{"formula": "orthorhombic antipolar polymorph of ZrO₂ with Pbca symmetry", "case": "epitaxially strained to the (111) plane of the polar phase at 0% biaxial strain, in its own lowest-energy orientation", "xc": "DFT (LDA)", "remark": "not checked against measurements", "total energy relative to the ferroelectric orthorhombic (Pca2_1) film [meV per formula unit]": -12.7}
{"formula": "tetragonal (P42/nmc) phase of HfO₂ doped with Ba on 3.12% of cation sites, with 1.56% of the O sites vacant for charge compensation", "case": "0% biaxial strain relative to the polar phase's (111) plane, lowest-energy orientation for this phase, one Hf₃₁BaO₆₃ SQS cell", "xc": "DFT-PBEsol", "remark": "the same calculation in r2SCAN+rVV10 missed its lab check; the tetragonal cell is distorted, and is tetragonal only on average", "total energy relative to the ferroelectric orthorhombic (Pca2_1) film [meV per formula unit]": 44.2}
{"formula": "antipolar orthorhombic (Pbca) Hf0.5Zr0.5O2 with Y on 6.25% of the cation sites and compensating vacancies on 1.56% of the O sites", "case": "clamped to the polar phase's (111) plane at -1% biaxial strain, in its own lowest orientation, one quasi-random Hf15Zr15Y2O63 cell", "xc": "DFT-PBEsol", "remark": "not checked against measurements", "total energy relative to the ferroelectric orthorhombic (Pca2_1) film [meV per formula unit]": -10.4}
{"formula": "Sr-substituted Pbca HfO₂ (antipolar orthorhombic), Sr/(all cations) = 3.12%, compensating O vacancy site fraction = 1.56%", "case": "+1% biaxial strain relative to the polar phase's (001) plane, lowest-energy orientation for this phase, one Hf₃₁SrO₆₃ SQS cell", "xc": "DFT (LDA)", "remark": "not checked against measurements", "total energy relative to the ferroelectric orthorhombic (Pca2_1) film [meV per formula unit]": -22.5}
{"formula": "tetragonal (P42/nmc) Hf0.5Zr0.5O2 with Gd on 6.25% of the cation sites and compensating vacancies on 1.56% of the O sites", "case": "clamped to the polar phase's (111) plane at +2% biaxial strain, in its own lowest orientation, one quasi-random Hf15Zr15Gd2O63 cell", "xc": "HSE06 on r2SCAN+rVV10 geometries", "remark": "the same calculation in r2SCAN+rVV10 missed its lab check; the tetragonal cell is distorted, and is tetragonal only on average", "total energy relative to the ferroelectric orthorhombic (Pca2_1) film [meV per formula unit]": 8.0}
{"formula": "polar o-phase of HfO₂ (Pca2₁)", "case": "epitaxially strained to the (101) plane of the polar phase at -3% biaxial strain, in its own lowest-energy orientation", "xc": "r2SCAN+rVV10", "remark": "not checked against measurements", "total energy relative to the ferroelectric orthorhombic (Pca2_1) film [meV per formula unit]": 0.0}
{"formula": "t-phase Hf₀.₅Zr₀.₅O₂ (space group P42/nmc) with 6.25 cation% Si", "case": "-1% biaxial strain relative to the polar phase's (111) plane, lowest-energy orientation for this phase, one Hf₁₅Zr₁₅Si₂O₆₄ SQS cell", "xc": "HSE06 on r2SCAN+rVV10 geometries", "remark": "the same calculation in r2SCAN+rVV10 missed its lab check; the tetragonal cell is distorted, and is tetragonal only on average", "total energy relative to the ferroelectric orthorhombic (Pca2_1) film [meV per formula unit]": -42.3}
{"formula": "t-phase HfO₂ (space group P42/nmc) with 6.25 cation% Ce", "case": "+3% biaxial strain relative to the polar phase's (111) plane, lowest-energy orientation for this phase, one Hf₃₀Ce₂O₆₄ SQS cell", "xc": "DFT (r2SCAN)", "remark": "the same calculation in r2SCAN+rVV10 missed its lab check; the tetragonal cell is distorted, and is tetragonal only on average", "total energy relative to the ferroelectric orthorhombic (Pca2_1) film [meV per formula unit]": 7.3}
{"formula": "polar orthorhombic ZrO₂ with Ge substituting for 6.25% of the cations", "case": "-1% biaxial strain relative to the polar phase's (111) plane, lowest-energy orientation for this phase, one Zr₃₀Ge₂O₆₄ SQS cell", "xc": "HSE06 on r2SCAN+rVV10 geometries", "remark": "not checked against measurements", "total energy relative to the ferroelectric orthorhombic (Pca2_1) film [meV per formula unit]": -0.1}
{"formula": "Sr-substituted Pbca ZrO₂ (antipolar orthorhombic), Sr/(all cations) = 3.12%, compensating O vacancy site fraction = 1.56%", "case": "0% biaxial strain relative to the polar phase's (001) plane, lowest-energy orientation for this phase, one Zr₃₁SrO₆₃ SQS cell", "xc": "HSE06 on r2SCAN+rVV10 geometries", "remark": "not checked against measurements", "total energy relative to the ferroelectric orthorhombic (Pca2_1) film [meV per formula unit]": -6.3}
{"formula": "Hf₀.₅Zr₀.₅O₂ with the monoclinic P21/c structure and 6.25% cationic substitution by Ce", "case": "-2% biaxial strain relative to the polar phase's (001) plane, lowest-energy orientation for this phase, one Hf₁₅Zr₁₅Ce₂O₆₄ SQS cell", "xc": "DFT (LDA)", "remark": "not checked against measurements", "total energy relative to the ferroelectric orthorhombic (Pca2_1) film [meV per formula unit]": -16.1}
{"formula": "t-phase ZrO₂ (space group P42/nmc) with 6.25 cation% Ti", "case": "-2% biaxial strain relative to the polar phase's (001) plane, lowest-energy orientation for this phase, one Zr₃₀Ti₂O₆₄ SQS cell", "xc": "HSE06 on r2SCAN+rVV10 geometries", "remark": "the same calculation in r2SCAN+rVV10 missed its lab check", "total energy relative to the ferroelectric orthorhombic (Pca2_1) film [meV per formula unit]": 11.1}
{"formula": "tetragonal (P42/nmc) phase of ZrO₂ doped with Gd on 6.25% of cation sites, with 1.56% of the O sites vacant for charge compensation", "case": "+2% biaxial strain relative to the polar phase's (111) plane, lowest-energy orientation for this phase, one Zr₃₀Gd₂O₆₃ SQS cell", "xc": "r2SCAN+rVV10", "remark": "this method missed its lab check; the tetragonal cell is distorted, and is tetragonal only on average", "total energy relative to the ferroelectric orthorhombic (Pca2_1) film [meV per formula unit]": -8.0}
{"formula": "orthorhombic Pbcn Hf₀.₅Zr₀.₅O₂", "case": "-1% biaxial strain relative to the polar phase's (001) plane, lowest-energy orientation for this phase, one Hf₁₆Zr₁₆O₆₄ SQS cell", "xc": "r2SCAN+rVV10", "remark": "not checked against measurements", "total energy relative to the ferroelectric orthorhombic (Pca2_1) film [meV per formula unit]": 79.3}
{"formula": "tetragonal (P42/nmc) phase of ZrO₂ doped with Sc on 6.25% of cation sites, with 1.56% of the O sites vacant for charge compensation", "case": "0% biaxial strain relative to the polar phase's (001) plane, lowest-energy orientation for this phase, one Zr₃₀Sc₂O₆₃ SQS cell", "xc": "DFT (r2SCAN)", "remark": "the same calculation in r2SCAN+rVV10 missed its lab check", "total energy relative to the ferroelectric orthorhombic (Pca2_1) film [meV per formula unit]": 22.1}
{"formula": "tetragonal (P42/nmc) phase of Hf₀.₅Zr₀.₅O₂ doped with Mg on 3.12% of cation sites, with 1.56% of the O sites vacant for charge compensation", "case": "-1% biaxial strain relative to the polar phase's (111) plane, lowest-energy orientation for this phase, one Zr₁₆Hf₁₅MgO₆₃ SQS cell", "xc": "DFT (LDA)", "remark": "the same calculation in r2SCAN+rVV10 missed its lab check; the tetragonal cell is distorted, and is tetragonal only on average", "total energy relative to the ferroelectric orthorhombic (Pca2_1) film [meV per formula unit]": 21.0}
{"formula": "Ba-substituted Pbca ZrO₂ (antipolar orthorhombic), Ba/(all cations) = 3.12%, compensating O vacancy site fraction = 1.56%", "case": "-2% biaxial strain relative to the polar phase's (111) plane, lowest-energy orientation for this phase, one Zr₃₁BaO₆₃ SQS cell", "xc": "DFT (r2SCAN)", "remark": "not checked against measurements", "total energy relative to the ferroelectric orthorhombic (Pca2_1) film [meV per formula unit]": -23.5}
{"formula": "tetragonal (P42/nmc) phase of Hf₀.₅Zr₀.₅O₂ doped with La on 6.25% of cation sites, with 1.56% of the O sites vacant for charge compensation", "case": "+3% biaxial strain relative to the polar phase's (111) plane, lowest-energy orientation for this phase, one Hf₁₅Zr₁₅La₂O₆₃ SQS cell", "xc": "DFT (LDA)", "remark": "the same calculation in r2SCAN+rVV10 missed its lab check; the tetragonal cell is distorted, and is tetragonal only on average", "total energy relative to the ferroelectric orthorhombic (Pca2_1) film [meV per formula unit]": -4.7}
{"formula": "HfO₂ (polar orthorhombic Pca2₁) doped with Mg on 3.12% of the cation sublattice and charge-balanced by vacancies on 1.56% of O sites", "case": "-1% biaxial strain relative to the polar phase's (001) plane, lowest-energy orientation for this phase, one Hf₃₁MgO₆₃ SQS cell", "xc": "DFT (LDA)", "remark": "not checked against measurements", "total energy relative to the ferroelectric orthorhombic (Pca2_1) film [meV per formula unit]": 0.0}
{"formula": "antipolar o-HfO₂ (Pbca) with Ti substituted at 6.25% of the cation sites", "case": "-3% biaxial strain relative to the polar phase's (001) plane, lowest-energy orientation for this phase, one Hf₃₀Ti₂O₆₄ SQS cell", "xc": "HSE06 on r2SCAN+rVV10 geometries", "remark": "not checked against measurements", "total energy relative to the ferroelectric orthorhombic (Pca2_1) film [meV per formula unit]": -96.3}
{"formula": "Ca-substituted Pbca Hf₀.₅Zr₀.₅O₂ (antipolar orthorhombic), Ca/(all cations) = 3.12%, compensating O vacancy site fraction = 1.56%", "case": "+2% biaxial strain relative to the polar phase's (111) plane, lowest-energy orientation for this phase, one Zr₁₆Hf₁₅CaO₆₃ SQS cell", "xc": "DFT (LDA)", "remark": "not checked against measurements", "total energy relative to the ferroelectric orthorhombic (Pca2_1) film [meV per formula unit]": -3.6}
{"formula": "t-phase ZrO₂ (space group P42/nmc) with 6.25 cation% Si", "case": "-3% biaxial strain relative to the polar phase's (001) plane, lowest-energy orientation for this phase, one Zr₃₀Si₂O₆₄ SQS cell", "xc": "DFT (r2SCAN)", "remark": "the same calculation in r2SCAN+rVV10 missed its lab check; the tetragonal cell is distorted, and is tetragonal only on average", "total energy relative to the ferroelectric orthorhombic (Pca2_1) film [meV per formula unit]": -67.5}
{"formula": "Y-doped m-ZrO₂ (P21/c), 6.25 cat% Y, with 1.56% compensating O vacancies", "case": "-2% biaxial strain relative to the polar phase's (001) plane, lowest-energy orientation for this phase, one Zr₃₀Y₂O₆₃ SQS cell", "xc": "DFT-PBEsol", "remark": "not checked against measurements", "total energy relative to the ferroelectric orthorhombic (Pca2_1) film [meV per formula unit]": -26.4}
{"formula": "Ca-doped m-ZrO₂ (P21/c), 3.12 cat% Ca, with 1.56% compensating O vacancies", "case": "+3% biaxial strain relative to the polar phase's (111) plane, lowest-energy orientation for this phase, one Zr₃₁CaO₆₃ SQS cell", "xc": "r2SCAN+rVV10", "remark": "not checked against measurements", "total energy relative to the ferroelectric orthorhombic (Pca2_1) film [meV per formula unit]": -38.7}
{"formula": "Al-substituted Pbca Hf₀.₅Zr₀.₅O₂ (antipolar orthorhombic), Al/(all cations) = 6.25%, compensating O vacancy site fraction = 1.56%", "case": "0% biaxial strain relative to the polar phase's (001) plane, lowest-energy orientation for this phase, one Hf₁₅Zr₁₅Al₂O₆₃ SQS cell", "xc": "HSE06 on r2SCAN+rVV10 geometries", "remark": "not checked against measurements", "total energy relative to the ferroelectric orthorhombic (Pca2_1) film [meV per formula unit]": 10.4}
{"formula": "tetragonal (P42/nmc) ZrO2 with Al on 6.25% of the cation sites and compensating vacancies on 1.56% of the O sites", "case": "clamped to the polar phase's (001) plane at -1% biaxial strain, in its own lowest orientation, one quasi-random Zr30Al2O63 cell", "xc": "DFT-PBEsol", "remark": "the same calculation in r2SCAN+rVV10 missed its lab check", "total energy relative to the ferroelectric orthorhombic (Pca2_1) film [meV per formula unit]": -2.0}
{"formula": "defective monoclinic HfO₂ (P21/c) containing non-charge-compensated O vacancies, 3.12% of O sites", "case": "Hf₃₂O₆₂ supercell in its lowest-energy orientation, clamped to the 0% biaxially strained (001) plane of the polar phase", "xc": "DFT-PBEsol", "remark": "not checked against measurements", "total energy relative to the ferroelectric orthorhombic (Pca2_1) film [meV per formula unit]": -45.7}
{"formula": "(Y, Nb) co-doped monoclinic ZrO₂ (P21/c) with 6.25% Y and 6.25% Nb on the cation sites", "case": "0% biaxial strain relative to the polar phase's (001) plane, lowest-energy orientation for this phase, one Zr₂₈Y₂Nb₂O₆₄ SQS cell", "xc": "DFT (LDA)", "remark": "not checked against measurements", "total energy relative to the ferroelectric orthorhombic (Pca2_1) film [meV per formula unit]": -29.4}
{"formula": "Ca-substituted Pbca HfO₂ (antipolar orthorhombic), Ca/(all cations) = 3.12%, compensating O vacancy site fraction = 1.56%", "case": "-2% biaxial strain relative to the polar phase's (001) plane, lowest-energy orientation for this phase, one Hf₃₁CaO₆₃ SQS cell", "xc": "r2SCAN+rVV10", "remark": "not checked against measurements", "total energy relative to the ferroelectric orthorhombic (Pca2_1) film [meV per formula unit]": -49.7}
{"formula": "Al-substituted Pbca HfO₂ (antipolar orthorhombic), Al/(all cations) = 6.25%, compensating O vacancy site fraction = 1.56%", "case": "+1% biaxial strain relative to the polar phase's (111) plane, lowest-energy orientation for this phase, one Hf₃₀Al₂O₆₃ SQS cell", "xc": "DFT (LDA)", "remark": "not checked against measurements", "total energy relative to the ferroelectric orthorhombic (Pca2_1) film [meV per formula unit]": 0.5}
{"formula": "non-polar orthorhombic (Pbcn) HfO2 with uncompensated vacancies on 1.56% of the O sites", "case": "Hf₃₂O₆₃ supercell in its lowest-energy orientation, clamped to the -2% biaxially strained (001) plane of the polar phase", "xc": "DFT-PBEsol", "remark": "not checked against measurements", "total energy relative to the ferroelectric orthorhombic (Pca2_1) film [meV per formula unit]": 45.6}
{"formula": "polar orthorhombic HfO₂ with Si substituting for 6.25% of the cations", "case": "-1% biaxial strain relative to the polar phase's (001) plane, lowest-energy orientation for this phase, one Hf₃₀Si₂O₆₄ SQS cell", "xc": "DFT (r2SCAN)", "remark": "not checked against measurements", "total energy relative to the ferroelectric orthorhombic (Pca2_1) film [meV per formula unit]": 0.0}